Calculated properties

transition-state theory on optB88-vdW//r2SCAN+rVV10 run on bare ruthenium(0001), pentakis(dimethylamido)tantalum adsorbed on a full inhibitor layer of (dimethylamino)trimethylsilane (bound by SiMe3(NMe2) → SiC5H14N* + ½ H2; 1.9 per nm²), less one molecule per cell,, 1.57 nm² cell, gas at 10 Pa (remark: not checked against measurements; with estimated vibrations) finished: base-10 logarithm of the equilibrium fractional coverage of the intact adsorbate at 250 °C, without reactions = -1.7
optB88-vdW//r2SCAN+rVV10 run on amorphous SiO2 surface with an OH density of 4.1 nm⁻², inhibitor layer of (3-aminopropyl)triethoxysilane (bound by APTES + H* → SiC7H18NO2* + C2H6O), 1.45 nm² cell (remark: r2SCAN+rVV10 missed its lab check on layers' densities and losses; one patch of a glass that a learned potential made; the slab has a lower form) finished: reaction energy per molecule for raising the grafting density from 0 to 0.7 nm⁻² = -1.57 eV, reaction energy per molecule for raising the grafting density from 0.7 to 1.4 nm⁻² = -1.60 eV, reaction energy per molecule for raising the grafting density from 1.4 to 2.1 nm⁻² = -0.40 eV
HSE06 (relaxed in HSE06) run on interstitial H in amorphous InGaZnO4 (cooling rate of 3 × 10¹² K/s), 168-atom sample no. 5, Fermi level at the conduction band minimum, against ½H2 (remark: a learned potential made the glass; not checked against measurements; includes a lasting rearrangement of the glass) finished: E_form at the most stable site (OH beside 2 trapped e⁻, q = -1) = 0.45 eV
PBEsol on HSE06 geometries run on diamond cubic Si, defect pair of substitutional nitrogen and substitutional gold, charge 0, spin 1, about C3v symmetry, nucleus: Si with 4 Si at 2.35 to 2.36 Å, 5.92 Å from the atom with the most spin, mean of 6 alike (remark: the ground state is unsure) finished: ∫(ρ↑ − ρ↓) dV over the atom's Voronoi cell = 0.034 electrons
optB88-vdW//rev-vdW-DF2 run on the reaction Mo(N(CH3)2)* + H* → Mo* + HN(CH3)2* on Si-terminated hexagonal MoSi2(10-11) (remark: this method puts whole depositions too far uphill) finished: surface reaction energy ΔE, each adsorbate in its own cell = 0.68 eV
transition-state theory on rev-vdW-DF2//r2SCAN+rVV10 run on bare Mo(110), reaction Zr(NMe2)4 → C8H23N4Zr* + H* (by C-H scission; Zr(NMe2)4 = tetrakis(dimethylamido)zirconium), 1.12 nm² cell, gas at 10 Pa (remark: this method missed its lab check on sticking probabilities; crowded by its periodic images; with estimated vibrations) finished: lg(r_net / s⁻¹) per site, competing pathways excluded, T = 150 °C = 4.2, lg(r_net / s⁻¹) per site, competing pathways excluded, T = 250 °C = 4.1, lg(r_net / s⁻¹) per site, competing pathways excluded, T = 350 °C = 4.1, lg(r_net / s⁻¹) per site, competing pathways excluded, T = 450 °C = 4.1
DD-RSH-CAM run on wurtzite GaN (space group P63mc), Rh on Ga's site finished: ZPL of the conduction-band-to-defect transition (initial charge state +1) = 2.00 eV, Franck–Condon relaxation energy on electron trapping by the +1 charge state = 0.68 eV, average vibrational quantum for electron capture by a centre of charge +1 = 79 meV, S (Huang–Rhys, lower bound) for e⁻ capture at q = +1 = 8.6, classical energy barrier to non-radiative electron capture by the defect in charge state +1 = 0.64 eV, Eem (radiative e⁻ capture, initial charge +1) = 1.32 eV
PBEsol run on β-Si3N4(0001) with 6.0 NH2 and 6.0 NH per nm², band of the Si-N stretch of NH2 bonded to Si (mixed with the motion of the slab's own bonds; one mode per cell) at the reacting site after the step N-H* + SiMe3(NMe2) → N-SiMe2(NMe2)* + CH4, 1.5 nm² cell (remark: the product may have lower forms) finished: average length of the bonds undergoing the stretching vibration = 1.723 Å